First-principles data

Si(NH₂)(OH)₂-NH₂ + H₃PO₄ reaction in water (Si–N bond breaking, silicon nitride cluster model), with 3 extra explicit water molecules and 1 M etchant, via an associative route / r2SCAN-D4/SMD//B3LYP-D4 (remark: this method missed its lab check) / ΔG of the reactant complex vs. separated reactants (25 °C): -30.1 kJ/mol / relative Gibbs energy of TS1 (Si-O formation, 25 °C, separated reactants taken as zero): -8.0 kJ/mol / Gibbs free energy of the first intermediate (adduct) relative to the separated reactants at 25 °C: -42.4 kJ/mol / G_rel of the 2nd TS (2 H transfers, T = 25 °C, zero at isolated reactants): -34.6 kJ/mol / Gibbs free energy of the second intermediate (adduct) relative to the separated reactants at 25 °C: -77.3 kJ/mol / Gibbs free energy change from the isolated reactants to transition state 3 (silicon–nitrogen bond scission) at 25 °C: -41.4 kJ/mol